Simulation summary

Calculations on MnCo4Al3 in Pmmm with r2SCAN yield a mean Bader atomic volume of manganese of 10.6 Å³, a mean Bader atomic volume of cobalt of 16.4 Å³ and a mean Bader atomic volume of aluminum of 5.3 Å³.
With r2SCAN, we obtain for CaMgPt2Ga4 in Amm2 a mean Bader atomic volume of calcium of 12.6 Å³, a mean Bader atomic volume of magnesium of 6.7 Å³, a mean Bader atomic volume of platinum of 26.5 Å³ and a mean Bader atomic volume of gallium of 17.7 Å³.
Calculations on KBaNbS4 in Pnma with r²SCAN+rVV10 yield a mean Bader atomic volume of potassium of 22.6 Å³, a mean Bader atomic volume of barium of 26.7 Å³, a mean Bader atomic volume of niobium of 14.1 Å³ and a mean Bader atomic volume of sulfur of 34.1 Å³.
Calculations on Mg8AgAl2 in Immm with r2SCAN yield a mean Bader atomic volume of magnesium of 8.5 Å³, a mean Bader atomic volume of silver of 53.5 Å³ and a mean Bader atomic volume of aluminum of 53.4 Å³.